First-principles data

We ran DFT (PBEsol) on magnesium replacing zinc (5-fold site) in Ca₃Cu₃Zn₈ (C2/m) (substituted fraction x = 1/16) and found that its electronic density of states near the Fermi level (within about 0.4 eV) is 0.431 states/eV per atom. When ruthenium replacing rhodium in Fe₅RhPt₂ (I4/mmm) (substituted fraction x = 1/4) is calculated with DFT (PBEsol), the electronic density of states near the Fermi level (within about 0.4 eV) is 1.196 states/eV per atom, the spin polarisation of the electronic states near the Fermi level is -13.75 %, the net spin magnetization integrated over the cell is 54.82 μ_B and the largest local magnetic moment (spin contribution) is 2.773 μ_B.